Computed values

Ti-doped antipolar orthorhombic Pbca HfO2 with 12.5% of the cation sites occupied by Ti, polar-phase (001) in-plane lattice, ε∥ = -2%, this phase in its lowest-energy epitaxial orientation, single quasirandom Hf28Ti4O64 supercell; r²SCAN+rVV10; volume/cation 32.33 Å³; average biaxial film stress σf (compressive negative) 0.9 GPa
Sr-doped antipolar orthorhombic Pbca ZrO2 with 6.25% Sr on the cation sites and 3.12% charge-compensating O vacancies on the O sites, polar-phase (001) in-plane lattice, ε∥ = 0%, this phase in its lowest-energy epitaxial orientation, single quasirandom Zr30Sr2O62 supercell; r²SCAN+rVV10; volume/cation 34.51 Å³; average biaxial film stress σf (compressive negative) 2.0 GPa
orthorhombic (oIII, Pca2_1) HfO2 with 3.12% of its oxygen sites left vacant without charge compensation, Hf32O62 supercell of a (001) film at +2% biaxial strain, uniform switching path where polar and spacer layers trade places in function; r²SCAN+rVV10; volume per cation at the transition state 34.22 Å³; theoretical bandgap (at the transition state) 1.60 eV
N-doped antipolar Pbca HfO2 (3.12% of anion sites) with charge-compensating vacancies on 1.56% of the O sites, coherent with the polar phase's (001) plane at -2% biaxial strain, in its own energetically preferred orientation, Hf32O61N2 simulation cell; r²SCAN+rVV10; volume/cation 32.96 Å³; average biaxial film stress σf (compressive negative) -0.6 GPa
Lu-doped antipolar orthorhombic Pbca ZrO2 with 6.25% Lu on the cation sites and 1.56% charge-compensating O vacancies on the O sites, polar-phase (001) in-plane lattice, ε∥ = -2%, this phase in its lowest-energy epitaxial orientation, single quasirandom Zr30Lu2O63 supercell; r²SCAN+rVV10; volume/cation 33.89 Å³; average biaxial film stress σf (compressive negative) -0.1 GPa
polar orthorhombic (Pca21) Hf0.5Zr0.5O2 with Al on 3.12% of the cation sites and H on 1.56% of the anion sites, stress-free, one quasi-random Zr16Hf15AlO63H cell; r²SCAN+rVV10; volume/cation 33.27 Å³; average polar anion displacement relative to the fluorite structure 0.276 Å
wurtzite GaN with Ca on 16.7% of the cation sites and Hf on 16.7% of the cation sites, (0001) film at 0% biaxial strain, one quasi-random Ga32Ca8Hf8N48 cell, lowest unconstrained path found for polarization reversal in 48 formula units; r²SCAN+rVV10; volume per cation at the transition state 25.90 Å³; lattice parameter ratio c/a of the transition-state structure 1.594; theoretical bandgap (at the transition state) 1.66 eV
Pca2₁ ZrO2 with 6.25% La on cation sites, compensated by vacancies on 1.56% of O sites, (001) epitaxial film, biaxial strain of -1%, alloy modelled by one Zr30La2O63 SQS, spatially uniform switching where the spacer layers turn polar and the polar layers turn into spacers; r²SCAN+rVV10; volume per cation at the transition state 34.13 Å³; theoretical bandgap (at the transition state) 4.00 eV